Simulation summary

Ni10Ge2SbO16 [R-3m], double counting: following, bands: r2scan, kelvin: 600, wavelength: 5000
functional: r2SCAN+DMFT at 600 K with no U on the anions
PM-phase bandgap E_g in the DMFT calculation of optical spectra: 0.0 eV
reflectance at a wavelength of 5000 nm from dynamical mean-field theory: 89 %
optical absorption coefficient α at λ = 5000 nm (DMFT): 19.1 per μm
ratio of DMFT to DFT optical spectral weight up to 0.5 eV: 20 %
α_sol (flat surface, DMFT): 86 %
DMFT luminous transmittance of a 10 nm thick metallic film: 95 %

Rb3KPt3Si12P8 [Pm-3n]
functional: DFT (r2SCAN)
net magnetization: 0.00 Bohr magnetons per atom

Ni6GeO8 [Fm-3m]
functional: r2SCAN+U+rVV10
bulk modulus K: 192 GPa

ScAsO4 [I41/amd], temperature: 300
functional: Boltzmann equation in PET-MAD, on a structure that the potential relaxed and DFT didn't
isotropic average of the lattice thermal conductivity κ_l at 300 K from MLP-based BTE calculations: 10.64 W/(m K)
lattice contribution to the thermal conductivity at 300 K, maximum over all directions (Boltzmann transport, machine-learnt potential): 13.28 W/(m K)
κ_L along the lowest-κ direction at 300 K (MLIP, BTE): 9.33 W/(m K)
κ_L,max/κ_L,min at 300 K (MLIP, BTE): 1.42
directionally averaged lattice thermal conductivity κ_L of the isotopically pure crystal at 300 K from the phonon BTE with an ML potential: 10.66 W/(m K)
average phonon broadening relative to mode frequency at 300 K from the BTE with a machine-learning force field: 1.58 %